Calculated properties

CoGe$_2$IrSi$_2$ (space group R$\bar{3}$m) by MACE-MPA-0 (machine-learned potential) -> volume per atom 15 Å3/atom
As$_2$Bi$_2$Ni$_2$Pd$_2$Zr$_3$ (space group Pm) by PET-OMat-S (machine-learned potential) -> volume per atom 19 Å3/atom